DFT results

[PET-OMat-S (machine-learned potential)] Pt₂Ti₂GeSi(112̄0) surface in R3m, thickness t = 6.2 Å: E_surf = 1.89 J m-2
[r2SCAN] Al₃In₂P₄As(112̄0) surface in R3m, thickness t = 8.0 Å (remark: doubtful: it includes the strain energy of another functional's geometry): E_surf = 0.81 J m-2
[PBE] hexagonal GST-124(101̄1) surface, thickness t = 11.2 Å: E_surf = 0.21 J m-2
[rev-vdW-DF2] o-hafnium(IV) oxide(100) surface in Pca2₁, thickness t = 10.5 Å (remark: doubtful: it includes the strain energy of another functional's geometry): E_surf = 1.67 J m-2
[PBEsol] ordered W₀.₅Mo₀.₅(100) surface in Cmmm, thickness t = 7.9 Å: E_surf = 4.08 J m-2
[r²SCAN+rVV10] ordered Mg₀.₅Cd₀.₅Te(112̄0) surface in R3m, thickness t = 11.6 Å (remark: doubtful: it includes the strain energy of another functional's geometry): E_surf = 0.41 J m-2
[PET-OMat-S (machine-learned potential)] ZnPdSr₂Si₆(010) surface in Cm, thickness t = 6.6 Å: E_surf = 0.62 J m-2
[PBE] full-Heusler NbFe2Al in Fm-3m, (110) surface, 6.3 Å film (remark: doubtful): E_surf = 2.62 J m-2
[PBEsol] TaZr₂C₃(101̄0) surface in P3̄m1, thickness t = 8.4 Å: E_surf = 3.65 J m-2
[PBE] AlCu₂Co₂(001) surface in I4/mmm, thickness t = 7.3 Å: E_surf = 1.53 J m-2
[PET-MAD-S 1.6 (machine-learned potential)] Ti4CN in Cmmm, (100) surface, 10.6 Å film: E_surf = 2.69 J m-2
[AM05] CsCl-type AuLu(110) surface, thickness t = 5.0 Å (remark: doubtful: it includes the strain energy of another functional's geometry): E_surf = 1.34 J m-2